Calculated properties

compound & symmetry & system & method & remark & result \\
\hline
cubic V$_3$Ga$_2$N & P4$_1$32 & carbon replacing nitrogen (C$_\text{N}$), x_C = 12.5% & r2SCAN & - & unit-cell parameter a 6.563 Å; doped-site bond distance d$_{avg}$, averaged over the 6 nearest neighbours 2.068 Å; atomic volume change ΔΩ/Ω$_0$ 0.264 % \\
monoclinic Ge$_2$Si$_2$C & Cm & - & r2SCAN & - & unit-cell parameter a 12.07 Å; b-axis length 3.619 Å; c-axis lattice parameter 8.838 Å \\
Cu2Sb-type MnAlGe & P4/nmm & indium replacing aluminum (InAl), 1 out of 8 & r2SCAN & - & unit-cell parameter a 3.894 Å; c-axis lattice parameter 6.018 Å; doped-site bond distance d$_{avg}$, averaged over the 9 nearest neighbours 2.765 Å; atomic volume change ΔΩ/Ω$_0$ 2.559 % \\
tetragonal MnPdAl$_2$ & P4/mmm & - & PBEsol & - & unit-cell parameter a 2.826 Å; c-axis lattice parameter 6.718 Å; mass per unit volume 6.665 g cm⁻³; average nearest-neighbor distance 2.591 Å; shortest nearest-neighbor distance 2.571 Å \\
monoclinic Tl$_2$Hg$_3$Se$_4$ & C2/c & sulfur replacing selenium (SSe) (site 1 of 2), 1 out of 16 & r2SCAN & - & unit-cell parameter a 12.25 Å; b-axis length 6.955 Å; c-axis lattice parameter 13.63 Å; doped-site bond distance d$_{avg}$, averaged over the 2 nearest neighbours 2.483 Å; atomic volume change ΔΩ/Ω$_0$ -0.539 % \\
In$_2$Po$_5$ & - & zinc replacing indium (ZnIn) in a sheet, 1 out of 10 & r2SCAN & - & unit-cell parameter a 4.454 Å; b-axis length 17.21 Å; vertical distance between the top and bottom atoms 4.372 Å; doped-site bond distance d$_{avg}$, averaged over the 4 nearest neighbours 2.786 Å; per-atom area change ΔA/A$_0$ -1.116 % \\
Fe3Si & Fm-3m & V substituting for Si, 1 in 8 & r2SCAN & doubtful & unit-cell parameter a 5.640 Å; doped-site bond distance d$_{avg}$, averaged over the 8 nearest neighbours 2.447 Å; atomic volume change ΔΩ/Ω$_0$ 1.000 % \\
monoclinic ordered CdS$_{0.375}$Se$_{0.375}$Te$_{0.25}$ & Pm & - & HSE06 & - & unit-cell parameter a 6.124 Å; b-axis length 8.711 Å; c-axis lattice parameter 8.710 Å \\
monoclinic Pt$_3$Ni$_5$Ge$_3$Si$_5$ & Cm & - & r2SCAN & - & unit-cell parameter a 10.67 Å; b-axis length 6.977 Å; c-axis lattice parameter 7.918 Å \\
monoclinic Ag$_2$CO$_3$ & - & arsenic replacing carbon (AsC), x_As = 25% & r2SCAN & - & unit-cell parameter a 3.155 Å; b-axis length 10.13 Å; c-axis lattice parameter 4.918 Å; doped-site bond distance d$_{avg}$, averaged over the 3 nearest neighbours 1.680 Å; atomic volume change ΔΩ/Ω$_0$ 4.655 % \\
M'-YTaO4 & P2/c & Se substituting for O (4-fold site), 6.25% Se & HSE06 & - & unit-cell parameter a 5.221 Å; b-axis length 6.091 Å; c-axis lattice parameter 5.323 Å; mean nearest-neighbor distance d$_{NN}$ of the dopant site 2.481 Å; atomic volume change ΔΩ/Ω$_0$ 13.48 % \\
hexagonal Ru$_3$Ir & P-6m2 & - & r2SCAN & - & unit-cell parameter a 2.711 Å; c-axis lattice parameter 8.586 Å \\
monoclinic MgPb$_4$S$_2$Se$_3$ & Cm & antimony replacing lead (SbPb) (site 4 of 4), 1 out of 12 & r2SCAN & - & unit-cell parameter a 7.138 Å; b-axis length 4.182 Å; c-axis lattice parameter 17.94 Å; doped-site bond distance d$_{avg}$, averaged over the 6 nearest neighbours 2.925 Å; atomic volume change ΔΩ/Ω$_0$ -0.044 % \\
tetragonal AgHg$_2$InTe$_4$ & I-42m & - & r2SCAN & - & unit-cell parameter a 6.588 Å; c-axis lattice parameter 12.86 Å \\
monoclinic BaMg$_3$Ga$_2$ & C2/m & - & r2SCAN & - & unit-cell parameter a 16.94 Å; b-axis length 4.607 Å; c-axis lattice parameter 8.610 Å; mass per unit volume 3.786 g cm⁻³; average nearest-neighbor distance 2.872 Å; interaxial angle β in the conventional cell 114.0 deg \\
A15 Cr$_3$Si & - & magnesium replacing silicon (MgSi), 1 out of 8 & r2SCAN & - & unit-cell parameter a 4.499 Å; doped-site bond distance d$_{avg}$, averaged over the 12 nearest neighbours 2.568 Å; atomic volume change ΔΩ/Ω$_0$ 1.282 % \\
LiAg3Ru2O6 & C2/m & V substituting for Ru, 1 in 6 & r2SCAN & - & unit-cell parameter a 5.172 Å; b-axis length 8.947 Å; c-axis lattice parameter 6.546 Å; doped-site bond distance d$_{avg}$, averaged over the 6 nearest neighbours 1.936 Å; atomic volume change ΔΩ/Ω$_0$ -0.566 % \\
Ta2NbWS8 & P3m1 & Sc substituting for Ta (site 2 of 2), 1 in 6 & rVV10 & - & unit-cell parameter a 3.349 Å; c-axis lattice parameter 24.64 Å; doped-site bond distance d$_{avg}$, averaged over the 6 nearest neighbours 2.568 Å; atomic volume change ΔΩ/Ω$_0$ 1.080 % \\
tetragonal CoNiCuAl$_3$ & P4mm & iron replacing nickel (FeNi), 1 out of 4 & r2SCAN & - & unit-cell parameter a 2.879 Å; c-axis lattice parameter 8.697 Å; doped-site bond distance d$_{avg}$, averaged over the 8 nearest neighbours 2.475 Å; atomic volume change ΔΩ/Ω$_0$ 0.163 % \\
RuFe2Al3 & P4/mmm & - & r2SCAN & - & unit-cell parameter a 3.049 Å; c-axis lattice parameter 8.275 Å \\
orthorhombic InGa$_4$AlP$_6$ & Pmm2 & - & r2SCAN & - & unit-cell parameter a 3.903 Å; b-axis length 3.908 Å; c-axis lattice parameter 16.64 Å \\
tetragonal ordered Ga$_{0.4}$Al$_{0.6}$P & I-4m2 & - & HSE06 & - & unit-cell parameter a 3.872 Å; c-axis lattice parameter 27.33 Å \\
Sc4SbTe3 & C2/m & I substituting for Te (site 1 of 2), 1 in 18 & r2SCAN & - & unit-cell parameter a 8.369 Å; b-axis length 11.81 Å; c-axis lattice parameter 4.163 Å; doped-site bond distance d$_{avg}$, averaged over the 6 nearest neighbours 3.176 Å; atomic volume change ΔΩ/Ω$_0$ 0.537 % \\
rhombohedral Ag$_3$Cu$_2$Al$_3$ & R3m & gallium replacing aluminum (GaAl) (next to 9 Al and 3 Cu), 1 out of 12 & r2SCAN & - & unit-cell parameter a 2.847 Å; c-axis lattice parameter 52.51 Å; doped-site bond distance d$_{avg}$, averaged over the 12 nearest neighbours 2.762 Å; atomic volume change ΔΩ/Ω$_0$ 0.041 % \\
VPd3Au12 & P4/mmm & - & r2SCAN & - & unit-cell parameter a 4.052 Å; c-axis lattice parameter 16.43 Å \\
Na2CdGe2S6 & Cc & In substituting for Cd, 1 in 4 & r2SCAN & - & unit-cell parameter a 7.327 Å; b-axis length 12.74 Å; c-axis lattice parameter 11.69 Å; doped-site bond distance d$_{avg}$, averaged over the 4 nearest neighbours 2.479 Å; atomic volume change ΔΩ/Ω$_0$ 0.327 % \\
rhombohedral BaAl & R-3m & - & r2SCAN & - & unit-cell parameter a 4.578 Å; c-axis lattice parameter 28.05 Å \\
YZrZn2 & - & (110) film, about 7 Å thick (on the ordered crystal's own axes) & PBEsol & - & unit-cell parameter a 4.810 Å; b-axis length 6.795 Å; average nearest-neighbor distance 2.847 Å; vertical distance between the top and bottom atoms 5.281 Å \\
monoclinic KN$_2$O$_2$SF$_5$ & P2$_1$/m & selenium replacing sulfur (SeS), 1 out of 4 & r2SCAN+D3(BJ) & - & unit-cell parameter a 5.160 Å; b-axis length 5.374 Å; doped-site bond distance d$_{avg}$, averaged over the 6 nearest neighbours 1.761 Å; atomic volume change ΔΩ/Ω$_0$ 1.799 % \\
Cu2HfSe3 & P21/m & - & r2SCAN+D3(BJ) & - & unit-cell parameter a 6.984 Å; b-axis length 3.741 Å; c-axis lattice parameter 9.925 Å; mass per unit volume 7.080 g cm⁻³; average nearest-neighbor distance 2.462 Å; interaxial angle β in the conventional cell 101.0 deg \\
rhombohedral NaSr$_2$TlCl$_6$ & R3 & silver replacing strontium (AgSr) (site 2 of 2), 1 out of 8 & r2SCAN & - & unit-cell parameter a 7.396 Å; c-axis lattice parameter 19.48 Å; doped-site bond distance d$_{avg}$, averaged over the 6 nearest neighbours 2.670 Å; atomic volume change ΔΩ/Ω$_0$ -2.746 % \\
orthorhombic ordered Ga$_{0.25}$Al$_{0.75}$P$_{0.25}$As$_{0.75}$ & Pmm2 & indium replacing gallium (InGa), 1 out of 4 & r2SCAN & - & unit-cell parameter a 3.998 Å; b-axis length 7.986 Å; c-axis lattice parameter 5.648 Å; doped-site bond distance d$_{avg}$, averaged over the 4 nearest neighbours 2.575 Å; atomic volume change ΔΩ/Ω$_0$ 1.420 % \\